DFT results

orthorhombic Pb2SiO4 [Pnma] by DFT (PBEsol) -> hole effective mass (harmonic mean over directions) 1.396 m_e
trigonal ordered Ga0.5Al1.5BN3 [P3m1], external pressure of 2.5 GPa by r2SCAN meta-GGA -> hole effective mass (harmonic mean over directions) 0.807 m_e
triclinic C20H17ClN2O4 [P1], external pressure of 1.5 GPa by DFT-LDA (remark: doubtful) -> hole effective mass (harmonic mean over directions) 2.787 m_e
tetragonal KAu2P [I-42d], under biaxial strain of +1.5% in the (001) plane, other dimensions fixed by DFT (PBEsol) -> hole effective mass (harmonic mean over directions) 0.193 m_e, strain-induced change in total energy 2.080 meV per atom, mean biaxial stress (tension positive) 0.751 GPa
trigonal H2Ca2O3 [P-3m1] by rev-vdW-DF2 (remark: doubtful) -> hole effective mass (harmonic mean over directions) 1.406 m_e
orthorhombic ordered Mg0.75Cd0.25F2 [Cmmm] by r2SCAN meta-GGA (remark: doubtful) -> hole effective mass (harmonic mean over directions) 1.593 m_e
orthorhombic Ge2O3 [Pnma] by rev-vdW-DF2 -> hole effective mass (harmonic mean over directions) 1.762 m_e
C8H6N2O2Se4 [P-1], -0.8% biaxial strain in the (100) plane by rev-vdW-DF2 -> hole effective mass (harmonic mean over directions) 0.489 m_e